Simulation summary

KCr(CO3)(PO4) [P21] by r²SCAN+U -> electrons per atom (filled shells, K 3p) 6.0, band centre from the valence band top (filled shells, K 3p) -11.32 eV, electrons per atom (filled shells, Cr 3d) 3.9, band centre from the valence band top (filled shells, Cr 3d) -3.14 eV, electrons per atom (filled shells, C 2p) 1.4, band centre from the valence band top (filled shells, C 2p) -5.64 eV
cubic MnIrCuGa [F4̄3m, cubic] by r2SCAN -> electrons per atom (filled shells, Mn 3d) 5.6, band centre from the Fermi level (filled shells, Mn 3d) -3.37 eV, electrons per atom (filled shells, Ir 5d) 8.2, band centre from the Fermi level (filled shells, Ir 5d) -3.04 eV, electrons per atom (filled shells, Cu 3d) 9.7, band centre from the Fermi level (filled shells, Cu 3d) -3.12 eV
tetragonal La₈RhPt₅ [I4̄, tetragonal] by r2SCAN -> electrons per atom (filled shells, Pt 5d) 8.9, band centre from the Fermi level (filled shells, Pt 5d) -3.65 eV
Ti2Te3Se [Pm] by r²SCAN+rVV10 -> electrons per atom (filled shells, Se 4p) 4.5, band centre from the Fermi level (filled shells, Se 4p) -3.40 eV
orthorhombic Tb₃GaO₆ [Cmc2₁, orthorhombic] by r2SCAN -> electrons per atom (filled shells, O 2p) 4.9, band centre from the valence band top (filled shells, O 2p) -1.73 eV
monoclinic La₃Y [C2/m, monoclinic] by r2SCAN -> electrons per atom (filled shells, La 5d) 2.4, band centre from the Fermi level (filled shells, La 5d) -0.92 eV, electrons per atom (filled shells, La 4f) 0.1, band centre from the Fermi level (filled shells, La 4f) -0.57 eV, electrons per atom (filled shells, Y 4d) 1.8, band centre from the Fermi level (filled shells, Y 4d) -0.86 eV
tetragonal Ca₂RuIr₃Ge₄ [P4̄m2, tetragonal] by r2SCAN -> electrons per atom (filled shells, Ru 4d) 7.6, band centre from the Fermi level (filled shells, Ru 4d) -2.05 eV, electrons per atom (filled shells, Ir 5d) 8.2, band centre from the Fermi level (filled shells, Ir 5d) -2.97 eV, electrons per atom (filled shells, Ge 4s) 1.4, band centre from the Fermi level (filled shells, Ge 4s) -9.41 eV
monoclinic La₂Y₃Rh₂ [C2/m, monoclinic] by r2SCAN -> electrons per atom (filled shells, La 5d) 2.3, band centre from the Fermi level (filled shells, La 5d) -1.62 eV, electrons per atom (filled shells, La 4f) 0.2, band centre from the Fermi level (filled shells, La 4f) -1.76 eV, electrons per atom (filled shells, Y 4d) 1.9, band centre from the Fermi level (filled shells, Y 4d) -1.66 eV
monoclinic CsRb₃Hg₂Sn₂ [Pm, monoclinic] by r2SCAN -> electrons per atom (filled shells, Cs 5p) 6.0, band centre from the valence band top (filled shells, Cs 5p) -10.16 eV, electrons per atom (filled shells, Rb 4p) 6.0, band centre from the valence band top (filled shells, Rb 4p) -12.79 eV, electrons per atom (filled shells, Hg 5d) 9.9, band centre from the valence band top (filled shells, Hg 5d) -7.33 eV
orthorhombic La₃RhPd₂In₂Sn [Amm2, orthorhombic] by r2SCAN -> electrons per atom (filled shells, Sn 5s) 1.3, band centre from the Fermi level (filled shells, Sn 5s) -7.56 eV, electrons per atom (filled shells, Sn 5p) 2.7, band centre from the Fermi level (filled shells, Sn 5p) -2.50 eV
tetragonal SrCuGe [I4₁md, tetragonal] by r2SCAN -> electrons per atom (filled shells, Cu 3d) 9.8, band centre from the Fermi level (filled shells, Cu 3d) -3.00 eV, electrons per atom (filled shells, Ge 4s) 1.7, band centre from the Fermi level (filled shells, Ge 4s) -8.20 eV, electrons per atom (filled shells, Ge 4p) 3.8, band centre from the Fermi level (filled shells, Ge 4p) -1.89 eV
hexagonal CsK₄AgP₂ [P6₃/mmc, hexagonal] by r²SCAN+rVV10 -> electrons per atom (filled shells, Cs 5p) 5.9, band centre from the valence band top (filled shells, Cs 5p) -9.84 eV, electrons per atom (filled shells, K 3p) 6.0, band centre from the valence band top (filled shells, K 3p) -14.77 eV, electrons per atom (filled shells, Ag 4d) 9.8, band centre from the valence band top (filled shells, Ag 4d) -4.20 eV
rhombohedral Rb₃Au₃As₂ [R3̄m, rhombohedral] by r²SCAN+rVV10 -> electrons per atom (filled shells, Rb 4p) 6.0, band centre from the valence band top (filled shells, Rb 4p) -11.79 eV, electrons per atom (filled shells, Au 5d) 9.7, band centre from the valence band top (filled shells, Au 5d) -3.55 eV, electrons per atom (filled shells, As 4s) 1.7, band centre from the valence band top (filled shells, As 4s) -10.06 eV
cubic NpIn₃ [Pm3̄m, cubic] by r2SCAN -> electrons per atom (filled shells, In 5p) 1.8, band centre from the Fermi level (filled shells, In 5p) -2.93 eV
orthorhombic La₂Pt₃Sn₅ [Cmc2₁, orthorhombic] by r2SCAN -> electrons per atom (filled shells, La 5d) 2.3, band centre from the Fermi level (filled shells, La 5d) -3.23 eV, electrons per atom (filled shells, La 4f) 0.2, band centre from the Fermi level (filled shells, La 4f) -2.21 eV, electrons per atom (filled shells, Pt 5d) 9.0, band centre from the Fermi level (filled shells, Pt 5d) -4.03 eV
orthorhombic CoWO₃F₂ [Cmcm, orthorhombic] by r²SCAN+U -> electrons per atom (filled shells, F 2p) 5.7, band centre from the valence band top (filled shells, F 2p) -3.79 eV
V6GaAl5 [Immm] by r2SCAN -> electrons per atom (filled shells, Al 3p) 2.4, band centre from the Fermi level (filled shells, Al 3p) -3.91 eV
orthorhombic Sc₆In₅Al [Cmmm, orthorhombic] by r2SCAN -> electrons per atom (filled shells, Sc 3d) 1.9, band centre from the Fermi level (filled shells, Sc 3d) -1.45 eV, electrons per atom (filled shells, In 5s) 1.1, band centre from the Fermi level (filled shells, In 5s) -5.97 eV, electrons per atom (filled shells, In 5p) 2.5, band centre from the Fermi level (filled shells, In 5p) -2.56 eV
monoclinic C₁₅H₁₈ClF₂NO [C2, monoclinic] by r²SCAN+rVV10 -> electrons per atom (filled shells, N 2p) 3.3, band centre from the valence band top (filled shells, N 2p) -7.42 eV, electrons per atom (filled shells, Cl 3p) 5.7, band centre from the valence band top (filled shells, Cl 3p) -0.27 eV, electrons per atom (filled shells, F 2p) 5.3, band centre from the valence band top (filled shells, F 2p) -5.91 eV
monoclinic Y₆Ge₂SiTe₃ [C2/m, monoclinic] by r²SCAN+rVV10 -> electrons per atom (filled shells, Si 3p) 3.3, band centre from the Fermi level (filled shells, Si 3p) -1.32 eV, electrons per atom (filled shells, Te 5s) 1.7, band centre from the Fermi level (filled shells, Te 5s) -11.74 eV, electrons per atom (filled shells, Te 5p) 4.6, band centre from the Fermi level (filled shells, Te 5p) -3.39 eV
ScC [Pnma] by r2SCAN -> electrons per atom (filled shells, Sc 3d) 1.8, band centre from the Fermi level (filled shells, Sc 3d) -2.69 eV, electrons per atom (filled shells, C 2p) 3.4, band centre from the Fermi level (filled shells, C 2p) -3.42 eV
trigonal Mo₃Te₂S₄ [P3m1, trigonal] by r²SCAN+rVV10 -> electrons per atom (filled shells, S 3p) 4.3, band centre from the Fermi level (filled shells, S 3p) -4.50 eV
Cs2Tl4O7 [P-31m] by r2SCAN -> electrons per atom (filled shells, O 2p) 5.0, band centre from the valence band top (filled shells, O 2p) -1.55 eV
rhombohedral Rb₁₂NpO₇ [R3̄, rhombohedral] by r²SCAN+rVV10 -> electrons per atom (filled shells, O 2p) 5.0, band centre from the Fermi level (filled shells, O 2p) -2.85 eV
trigonal KCdCrCl₆ [P3̄1c, trigonal] by r²SCAN+U+rVV10 -> electrons per atom (filled shells, K 3p) 6.0, band centre from the valence band top (filled shells, K 3p) -11.22 eV, electrons per atom (filled shells, Cd 4d) 10, band centre from the valence band top (filled shells, Cd 4d) -6.44 eV, electrons per atom (filled shells, Cr 3d) 4.4, band centre from the valence band top (filled shells, Cr 3d) -1.83 eV
tetragonal Fe₂RhAu [P4/mmm, tetragonal] by r2SCAN -> electrons per atom (filled shells, Fe 3d) 6.5, band centre from the Fermi level (filled shells, Fe 3d) -3.15 eV, electrons per atom (filled shells, Rh 4d) 8.5, band centre from the Fermi level (filled shells, Rh 4d) -2.53 eV, electrons per atom (filled shells, Au 5d) 9.6, band centre from the Fermi level (filled shells, Au 5d) -5.43 eV
trigonal LiYCu₂P₂ [P3̄m1, trigonal] by r2SCAN -> electrons per atom (filled shells, Y 4d) 2.2, electrons per atom (filled shells, Cu 3d) 9.7, band centre from the Fermi level (filled shells, Cu 3d) -3.74 eV, electrons per atom (filled shells, P 3p) 4.3, band centre from the Fermi level (filled shells, P 3p) -4.05 eV
rhombohedral Ba₁₀N₅ICl₄ [R3̄m, rhombohedral] by r²SCAN+rVV10 -> electrons per atom (filled shells, Cl 3p) 5.7, band centre from the valence band top (filled shells, Cl 3p) -4.79 eV
triclinic C₁₇H₁₈ClNO [P1̄, triclinic] by r²SCAN+rVV10 -> electrons per atom (filled shells, N 2p) 3.3, band centre from the valence band top (filled shells, N 2p) -6.26 eV, electrons per atom (filled shells, Cl 3p) 5.1, band centre from the valence band top (filled shells, Cl 3p) -3.48 eV
rhombohedral K₈PuO₆ [R3̄, rhombohedral] by r²SCAN+rVV10 -> electrons per atom (filled shells, K 3p) 5.9, band centre from the Fermi level (filled shells, K 3p) -15.01 eV, electrons per atom (filled shells, Pu 6d) 1.6, band centre from the Fermi level (filled shells, Pu 6d) -4.20 eV, electrons per atom (filled shells, Pu 5f) 4.7, band centre from the Fermi level (filled shells, Pu 5f) -2.82 eV
rhombohedral Y₂GeAt₂ [R3̄m, rhombohedral] by r²SCAN+rVV10 -> electrons per atom (filled shells, Y 4d) 1.9, band centre from the valence band top (filled shells, Y 4d) -2.20 eV, electrons per atom (filled shells, Ge 4s) 1.4, band centre from the valence band top (filled shells, Ge 4s) -7.61 eV, electrons per atom (filled shells, Ge 4p) 3.4, band centre from the valence band top (filled shells, Ge 4p) -1.16 eV
trigonal Y₂SnI₂ [P3̄m1, trigonal] by r²SCAN+rVV10 -> electrons per atom (filled shells, Y 4d) 1.9, band centre from the valence band top (filled shells, Y 4d) -2.56 eV, electrons per atom (filled shells, Sn 5s) 1.4, band centre from the valence band top (filled shells, Sn 5s) -7.05 eV, electrons per atom (filled shells, Sn 5p) 3.3, band centre from the valence band top (filled shells, Sn 5p) -1.40 eV